First-principles data

We ran SevenNet-l3i5 (machine-learned potential) on Lu8O8H3F5 (R3m, no. 160) and found that its bulk modulus B0 is 134 GPa. We ran hybrid DFT (HSE06) on Y5S6 (C2/m, no. 12) (remark: doubtful: it includes the strain energy of another functional's geometry) and found that its formation energy per atom is -2.29 eV/atom. When a Ba_K center (next to 3 Bi and 6 K) in BiK2Rb (P-6m2, no. 187) (site fraction 1/12) is calculated with DFT (r2SCAN) (remark: doubtful: the moment doesn't fit the electron count, so bands are partly filled on this k-mesh), the net spin magnetisation per cell is 0.750 μ_B and the largest local magnetic moment (spin contribution) is 0.121 μ_B. We ran hybrid DFT (HSE06) on a neutral V_Si center (site 2 of 4) in TiSi2C3 (Cm, no. 8) (48 atoms per supercell) and found that its calculated maximum bandgap in the neighbourhood of the Fermi energy is 0.900 eV and its calculated electronic gap between occupied and empty levels is 0.900 eV. We ran DFT (PBEsol) on HgBaKSb(110) surface (F-43m, no. 216) (thickness t = 5.8 Å) and found that its VBM depth below vacuum is 2.94 eV. We ran PBEsol+D3 on AuBa2Sb(110) surface (Fm-3m, no. 225) (thickness t = 11.5 Å) (remark: doubtful: it includes the strain energy of another functional's geometry) and found that its specific surface energy is 0.72 J/m². When a Sb_C center in trigonal silver fulminate (AgNCO) (site fraction 1/6) is calculated with DFT (r2SCAN), the unit-cell parameter c is 5.715 angstrom and the average nearest-neighbor distance at the doped site is 2.031 angstrom. We ran hybrid DFT (HSE06) on a Cu_Ag center (next to 10 Ag and 2 Sn) in SnAg5 (R32, no. 155) (site fraction 1/20) and found that its ΔE_sub is 0.25 eV. When Sn2CaTe3(11-20) surface (P-3m1, no. 164) (thickness t = 11.1 Å) is calculated with DFT (LDA) (remark: doubtful: it includes the strain energy of another functional's geometry), the specific surface energy is 0.57 J/m². We ran HSEsol on Ag2CaSiSe4 (I222, no. 23) and found that its calculated E_gap is 0.83 eV. When AlPd3Sc2(10-10) surface (P-3m1, no. 164) (thickness t = 11.7 Å) is calculated with DFT (r2SCAN), the mean NN distance is 2.659 angstrom, the distance between the top and bottom atomic planes of the slab is 10.47 angstrom and the minimum distance between any two atoms is 2.571 angstrom. We ran DFT (r2SCAN) on a neutral V_Ti center in Al5RuTi (P4/mmm, no. 123) (supercell size: 28 atoms, reference: pure elements) and found that its formation energy is 1.72 eV. When the (11-20) surface of Sc2Pd3Sn2 (R3m) (6.8 Å film) is calculated with hybrid DFT (HSE06) (remark: doubtful: it includes the strain energy of another functional's geometry), the specific surface energy is 1.28 J/m². When a sheet of HfZrTi2S8 (C2/m) (2 layers) is calculated with rVV10 (remark: doubtful), the electron effective mass is 0.49 m₀. We ran r2SCAN+rVV10 on PtTaSe3Te (Cm, no. 8) and found that its mean density of states in a window of roughly ±0.4 eV centred on EF is 0.461 states/eV per atom. When FeRbCs2F6 (Fm-3m, no. 225) is calculated with HISS, the calculated electronic gap between occupied and empty levels is 6.481 eV and the largest local magnetic moment (spin contribution) is 4.328 μ_B. We ran hybrid DFT (HSE06) on Ra2GeO4(001) surface (I4/mmm, no. 139) (thickness t = 20.0 Å) and found that its calculated E_gap is 2.90 eV. When PdPtLa2P2 (P-6m2, no. 187) is calculated with SOGGA, the mean density of states in a window of roughly ±0.4 eV centred on EF is 0.404 states/eV per atom. When a freestanding sheet of TlAuBr4 (C2/m, no. 12) (number of layers: 1) is calculated with rVV10, the energy of cleavage is 0.29 J/m². We ran DFT (r2SCAN) on a neutral V_Ti center (next to 3 Ni, 7 Si and 2 Ti) in Ni3Ti3HfSi5 (Pm, no. 6) (24 atoms per supercell) and found that its mean outward displacement of first-shell atoms from the defect site is -0.062 angstrom and its maximum displacement of a host atom from its unrelaxed position is 1.094 angstrom. We ran rev-vdW-DF2 on Te3SeO8 (Pm) (remark: doubtful) and found that its electron effective mass is 0.91 m₀. When AlAu6MgBa2 (R-3m, no. 166) is calculated with DFT (r2SCAN), the formation energy per atom is -0.64 eV/atom. We ran HISS+SOC on a freestanding sheet of ZrOTe (P4/nmm, no. 129) (number of layers: 1) and found that its E_vac − E_CBM is 4.18 eV. When AuPt (P4/mmm, no. 123) is calculated with EAM (force field), the bulk modulus B0 is 198 GPa.